Simulation summary

Formula  Symmetry  Functional  Result
La6AsP3Se2  C2/m  r²SCAN+rVV10  mean La Bader volume 22.8 Å³; mean As Bader volume 35.1 Å³; mean P Bader volume 32.6 Å³; mean Se Bader volume 33.6 Å³
KCaInSe3  Cmcm  r²SCAN+rVV10  mean K Bader volume 22.6 Å³; mean Ca Bader volume 13.9 Å³; mean In Bader volume 19.9 Å³; mean Se Bader volume 40.5 Å³